Computed values

compound  space group  functional  remark  polycrystalline transverse sound velocity [km/s]  θ_D from the mean sound velocity [K]
YAg3Pd8Bi4  I4/mmm  PET-MAD-S 1.6 (machine-learned potential)  doubtful: it relaxed to a cell whose proportions differ from the given one's by over 8%  1.319  166.5
Fe₂Ru₄Si₃Ti₃  Imm2  SevenNet-l3i5 (machine-learned potential)  -  2.591  370.9
Sn2GeC  C2/m  PET-OMAD-S (machine-learned potential)  -  2.252  269.6
Fe₆GeMn₃Si₂  Immm  PET-OMat-S (machine-learned potential)  -  3.876  578.6
MgTl2SiTe2Se2  C2  r2SCAN  -  1.411  150.1
Bi₃K₂Mg₄Rb₂Sb  I4mm  PBEsol  -  1.706  174.4
ordered Zn₀.₇₅Hg₀.₂₅S₀.₇₅Te₀.₁₂₅Se₀.₁₂₅  Imm2  Stillinger-Weber (force field)  -  2.252  266.2
Ag₃NaS₂Se₂Zr  Cmm2  BLYP  -  1.683  181.7
Co₆FeNiPd₂  Amm2  MACE-MPA-0 (machine-learned potential)  -  2.499  363.7
Pb₃SSeTe  C2/m  PBEsol  -  1.856  200.0
ordered Pt₂CuIn₀.₅Ga₀.₅  I4/mmm  PBEsol  -  2.205  301.8
Rb₃SeTe₂  P3  SevenNet-0+D3(BJ) (machine-learned potential)  doubtful: it relaxed to a cell whose proportions differ from the given one's by over 8%  1.574  150.8
Sr4Si3GeF4  Pm  PET-MAD-S 1.6+D3(BJ) (machine-learned potential)  -  2.940  359.1
W5Ta3Mo  Imm2  EAM (force field)  -  2.575  336.9
Mo₉Ta₃W₄  Pm3̄m  PET-OMat-S (machine-learned potential)  -  2.853  374.9
ordered Ta₀.₅Nb₀.₅NiSi  Pmn2₁  HSE06  -  3.213  452.4
ordered SrCuSb₀.₂₅As₀.₇₅  I4mm  SevenNet-l3i5 (machine-learned potential)  -  1.850  213.9
Cs3RbTeSSe4  Cm  MACE-MPA-0 (machine-learned potential)  -  1.185  114.2
Au₅Cu₂Ni₂  Imm2  EAM (force field)  -  1.491  205.0
CoFe₂NiPt₂  P4mm  PBEsol  -  2.832  405.7
AlCo₂Cu₃Ni₆  Immm  MACE-MPA-0 (machine-learned potential)  -  3.013  446.5
V4Co4SiGe3  P-43m  PBEsol  -  3.731  522.8
FeNi₇Pd₄  P2/m  PET-OMat-S (machine-learned potential)  -  2.658  380.9
AlInSe5  Cc  PET-MAD-S 1.6+D3(BJ) (machine-learned potential)  -  1.431  159.3
AlPd₂Pt  P4/mmm  r2SCAN  -  2.330  319.2
CrFe₂Ni₅  I4/mmm  r2SCAN  doubtful: it relaxed to a cell whose proportions differ from the given one's by over 8%  3.129  462.1
AgW₃  Immm  PBEsol  -  2.294  305.0
CoNb₅RhV  Pmm2  PET-OMat-S (machine-learned potential)  -  3.189  418.3
O₆Ti₂W  P3̄1m  PBEsol  -  4.238  646.0
HfSb₃  Cmcm  PBEsol  -  2.277  261.6
Ti2Pt2CoCu3  Pm  EAM (force field)  -  1.804  254.7
IrRh₈RuV₂  C2/m  r2SCAN  -  3.644  505.2